1. YAu8Zn4 (I4/mmm): r²SCAN d_NN(Au–Zn) 2.67 Å, d_NN(Y–Au) 3.04 Å